Calculated properties

Compound & Symmetry & Functional & Shear modulus μ [GPa] & Tensile modulus [GPa] \\
\hline
Mg4Te3Se & Pmn21 & r2SCAN & 14 & 38 \\
rubidium lithium aluminum hydride Rb2LiAlH6 & P-3m1 & r2SCAN & 14 & 33 \\
BaYAgSe3 & Cmcm & r2SCAN+rVV10 & 27 & 69 \\
lithium aluminum chloride Li5AlCl8 & Cmmm & r2SCAN & 16 & 41 \\
Ni1 O9 S3 & Cc & r2SCAN+U & 15 & 39 \\
Na8Si7O18 & R-3m & r2SCAN & 72 & 182 \\
Cu1 O24 Sr8 W3 Y4 & P-1 & r2SCAN+U+rVV10 & 67 & 172 \\
S3 Sb1 Sc4 & Cmmm & r2SCAN & 56 & 141 \\